1. Ga3In2P2Sb3 in Cm, (010) face, slab thickness = 8.5 Å: PBEsol+D3(BJ) (remark: doubtful: it includes the strain energy of another functional's geometry) γ_surf 0.79 J/m2
2. Rh3ScY2 in P4/mmm, (110) face, slab thickness = 9.3 Å: r²SCAN electron work function 3.68 eV
3. Cl4Cs2Yb in I4/mmm, (100) face, slab thickness = 10.6 Å: HSE γ_surf 0.16 J/m2
4. Al4IrPd3 in R3, point defect Ga_Al (next to 6 Al, 2 Ir and 5 Pd), 1-in-16 replacement: r²SCAN a 6.915 Å, lattice parameter c 8.296 Å, average nearest-neighbor distance at the 13-coordinate dopant site 2.798 Å, atomic volume change ΔΩ/Ω0 0.117 %
5. SiTa2 in I4/mcm, point defect Pb_Ta, 1-in-16 replacement: r²SCAN+rVV10 substitution energy E_sub 3.88 eV
6. CN6Nb5V2 in P3m1: MACE-MPA-0 (machine-learned potential) shear modulus (VRH average) 118.4 GPa, polycrystalline Young's modulus (Hill) 316.4 GPa, elastic stiffness constant C11 522.3 GPa, elastic stiffness constant C12 235.8 GPa, elastic stiffness constant C13 190.1 GPa, elastic stiffness constant C33 620.4 GPa
7. Bi2In4SSe in F222: r²SCAN+rVV10 (remark: doubtful: it includes the strain energy of another functional's geometry) enthalpy of mixing ΔH_mix from the I41/amd end members In2BiSe and In2BiS 1.896 meV atom⁻¹
8. Hf3Se7TeZr in P3m1, neutral point defect V_Se (site 5 of 7), calculated in a cell of 36 atoms: mBEEF near-Fermi-level density of states (DOS, window half-width ≈ 0.4 eV) 0.315 states/eV per atom